First-principles data

[MS1] Zr2W2C3 in Imm2: theoretical band gap = 0.00 eV
[rVV10] ZrSn2S5Se in P3m1, (0001) plane strained biaxially by -1.6%: theoretical band gap = 0.39 eV
[r²SCAN] Cs2Sb2OTe3 in P1: lowest optical phonon at the zone centre (negative if imaginary) = 24.37 cm⁻¹, long-wavelength refractive index (mean over directions) = 2.461
[r²SCAN] TiSi4C5 in I-4, (001) plane strained biaxially by +1.2% (remark: without LO-TO splitting): top optical phonon = 808 cm-1
[HISS] Zr3Pt4As4 in I-42m: theoretical band gap = 1.30 eV
[GGA-PBEsol] BeZn3S4 in P-43m: bulk modulus = 84 GPa
[r2SCAN+D4] Cs5AuS2Se in P4/mmm: mean electronic relative permittivity = 3.124, long-wavelength refractive index (mean over directions) = 1.768
[HSE06+D3(BJ)] Te5Se3O16 in Pm (remark: doubtful: the cell isn't fully relaxed): hole mass (harmonic mean over directions) = 1.101 m_e, highest zone-centre vibration of the computed cell = 921.4 cm⁻¹, energy of mixing from SeO2 and TeO2 in the P42/mbc structure = -7.177 meV/atom
[LDA] Ca3SeTe2 in P-3m1: mean electron mass = 0.37 m_e
[LDA] LaNiBi in F-43m: mean electron mass = 0.50 m_e
[GGA-PBEsol] K2OsO2Br2Cl2 in Fmmm: theoretical band gap = 1.56 eV
[r2SCAN+rVV10] NiIn2 in Fm-3m, (001) plane strained biaxially by -1%: volume = 19.0 Å³/atom